Computed values

formula; symmetry; theory; V/N [Å³ per atom]
La8Ag2Zn; C2/m; r2SCAN; 31.6
FeNi4Al; C2/m; r2SCAN; 11.1
MnCoIrSn; F-43m; r2SCAN; 14.6
triclinic CaPdO(AsO4); #2; r2SCAN; 12.6
monoclinic Pb2P3O10; #8; r2SCAN; 13.3
orthorhombic ordered YIn0.5Ga1.5; #69; r2SCAN; 22.3
hexagonal Sc3Pd2Zn3; #189; r2SCAN; 18.0
Li2PrTbO2Se2; P4mm; r2SCAN; 17.8